compound	space group	case	method	remark	isotropic ²⁷Al HFCC [MHz]	b(²⁷Al) = (A_∥ − A_iso)/2 [MHz]
alpha-Al2O3	-	calcium–hafnium defect pair (Ca_{Al}–Hf_{Al}), charge -1, spin 1/2, about C3 symmetry, nucleus: Al with 6 O at 1.84 to 2.01 Å, 3.52 Å from the atom with the most spin, mean of 3 alike	r2SCAN on HSE06 geometries	the isotropic part lacks core polarization	1.85	0.56
wurtzite AlN	P63mc	Fe on Al's site, charge 0, spin 5/2, about C3v symmetry, nucleus: Al with 4 N at 1.88 to 1.90 Å, 3.09 Å from the atom with the most spin, mean of 3 alike	HSE	the isotropic part lacks core polarization	1.66	0.69